Computed values

With BEEF-vdW, we obtain for SnPTe3 (P-1) (remark: doubtful: it includes the strain energy of another functional's geometry) an energy relative to the P21/m order of 3.382 meV/atom.
Calculations on SbSeCl (Pm) with HSE06+D3(BJ) (remark: doubtful: it includes the strain energy of another functional's geometry) yield an energy relative to the P21/m order of 148.4 meV/atom.